Calculations on CuLaTeSe in P2₁/c with r2SCAN and r2SCAN+rVV10 yield a frequency of the highest polar LO mode of 209 cm⁻¹. With r2SCAN with spin–orbit coupling, we obtain for electrons in Pb2O(CO3) in P212121 a Seebeck coefficient α for a doping density of 1e+18/cm³ at 600 K of -697 μV K⁻¹, a Seebeck coefficient α for a doping density of 1e+19/cm³ at 600 K of -499 μV K⁻¹, a Seebeck coefficient α for a doping density of 1e+20/cm³ at 600 K of -304 μV K⁻¹ and a Seebeck coefficient α for a doping density of 1e+21/cm³ at 600 K of -123 μV K⁻¹. Calculations on Sn₂Rh₂La in P4/nmm with r2SCAN yield a Drude plasma energy of 4.0 eV, a square root of the mean-square Fermi velocity of 0.45 ×10⁶ m/s, a logarithmic average phonon frequency ω_log of 9.4 meV, a coupling-weighted RMS phonon energy of 12 meV, an EPC constant λ × second moment of the phonon energy ⟨ω²⟩ of 78 meV² and a λ-weighted median phonon energy of 9.1 meV. With r2SCAN+rVV10, we obtain for Cu3TaTe2Se2 in Cmm2 (at 600 K) an upper cut-off frequency enclosing 50% of the integrated spectral thermal conductivity κ(ω) of 33 cm⁻¹ and an upper cut-off frequency enclosing 90% of the integrated spectral thermal conductivity κ(ω) of 57 cm⁻¹.